First-principles data

Calculations on a Cl atom (bonded to 3 Rh of the surface) of reacted SiMe2Cl2 (split into C2H6ClSi (on Rh) and Cl (on Rh)) on Rh(111) (clean surface) (1.01 nm⁻² coverage) with r2SCAN+rVV10 (remark: other products may be lower) yield a shortest Cl–Rh_surf bond distance of 2.40 Å, a maximum Cl–Rh bond distance to the substrate of 2.46 Å and a height along the surface normal, measured from the adsorbate-free slab's topmost heavy atom of 1.9 Å.